First-principles data

Ga-Zn-O in the amorphous phase (Ga:Zn at. ratio 1:5), O atom (bonded to 1 Ga and 3 Zn; 3.11 Å from the defect) at an O vacancy holding one H (charge -1; as H on metal; the missing O was bonded to 1 Ga and 2 Zn; nearest metals Ga at 1.5 Å, Zn at 1.5 Å, Zn at 1.9 Å, Zn at 3.1 Å and Zn at 3.2 Å); r²SCAN (remark: not checked against measurements; a learned potential made the glass; it may ionize in a larger cell; metals trap two of the electrons, and in HSE06 such forms are almost never as stable as charge +1; without the cell's charged background, about 0.2 eV higher per unit of positive charge; with the core hole its sign may differ); initial-state O 1s binding-energy shift (relative to its element's mean in the defect-free film): 0.11 eV; initial-state O 1s binding-energy shift (relative to the same atom without the defect): -0.15 eV
amorphous Ga-Zn oxide (Ga:Zn = 2:1), O atom (bonded to 3 Ga; 3.45 Å from the defect) at an O vacancy (charge +2; the missing O was bonded to 2 Ga and 1 Zn; nearest metals Ga at 1.8 Å, Zn at 2.3 Å, Ga at 2.4 Å, Ga at 3.1 Å and Ga at 3.1 Å); r²SCAN (remark: not checked against measurements; a learned potential made the glass; without the cell's charged background, about 0.2 eV higher per unit of positive charge; with the core hole its sign may differ); initial-state O 1s binding-energy shift (relative to its element's mean in the defect-free film): 0.40 eV; initial-state O 1s binding-energy shift (relative to the same atom without the defect): -0.18 eV